Calculated properties

- Nb3CN2 (P-6m2), -4.5% biaxial strain in the (0001) plane, other dimensions held: PET-OMat-S (machine-learned potential) energy relative to the unstrained cell 110.5 meV/atom, mean in-plane stress, positive in tension -38.70 GPa